Calculated properties

Task: estimate the HISS result for Pd substituting for Al in YAlO3 [Pnma] (1 in 8) (remark: doubtful).
Answer: calculated maximum gap around the Fermi energy 3.324 eV

Task: estimate the LAK result for orthorhombic K2NaInSb2 [Cmce, orthorhombic].
Answer: calculated maximum gap around the Fermi energy 1.140 eV and calculated energy gap between occupied and unoccupied states 1.140 eV

Q: What does HSE06 give for Ag_Mg in monoclinic MgPb3S4 [C2/m, monoclinic] (1-in-6 replacement)?
A: The calculated maximum gap around the Fermi energy is 0.512 eV and the calculated energy gap between occupied and unoccupied states is 0.000 eV.

Task: estimate the DSH result for monoclinic SnGe2Si9 [Cm, monoclinic].
Answer: calculated maximum gap around the Fermi energy 0.885 eV and calculated energy gap between occupied and unoccupied states 0.885 eV

Q: What does r2SCAN+rVV10 give for tetragonal Zn2PBr [I-42d, tetragonal]?
A: The calculated maximum gap around the Fermi energy is 2.315 eV and the calculated energy gap between occupied and unoccupied states is 2.315 eV.

Q: What does r²SCAN give for monoclinic In3P2As [Pm, monoclinic]?
A: The calculated maximum gap around the Fermi energy is 0.661 eV and the calculated energy gap between occupied and unoccupied states is 0.661 eV.

Task: estimate the r2SCAN+SOC result for rhombohedral TlAsTe2 [R3m, rhombohedral].
Answer: calculated maximum gap around the Fermi energy 0.206 eV and calculated energy gap between occupied and unoccupied states 0.206 eV
Experiment gives TlAsTe2 (amorphous) an optical gap of 0.62 eV (300 K).

Q: What does TASK give for a neutral Ca-on-Mg antisite in BaCaMgTe3 [Cmcm] (36-atom cell)?
A: The calculated maximum gap around the Fermi energy is 2.773 eV and the calculated energy gap between occupied and unoccupied states is 2.773 eV.

Q: What does HSE06 give for neutral Ga_La in hexagonal La3MnGaSe7 [P63, hexagonal] (supercell size: 24 atoms) (remark: not the ground state)?
A: The calculated maximum gap around the Fermi energy is 0.925 eV, the calculated energy gap between occupied and unoccupied states is 0.145 eV, the total magnetic moment per cell is 8 μ_B and the maximum local spin moment is 4.295 μ_B.

Q: What does MGGAC give for monoclinic Pb6SnSe4Te3 [Cm, monoclinic]?
A: The calculated maximum gap around the Fermi energy is 0.760 eV and the calculated energy gap between occupied and unoccupied states is 0.760 eV.

Task: estimate the HSE06+D3(BJ) result for a neutral S vacancy (site 6 of 7) in Hf3TiS7Se [Cm] (36-atom cell) (remark: doubtful).
Answer: calculated maximum gap around the Fermi energy 1.116 eV

Task: estimate the r²SCAN result for Br_Te (site 1 of 3) in monoclinic Ag2SiTe3 [Cc, monoclinic] (1-in-18 replacement).
Answer: calculated maximum gap around the Fermi energy 0.643 eV and calculated energy gap between occupied and unoccupied states 0.000 eV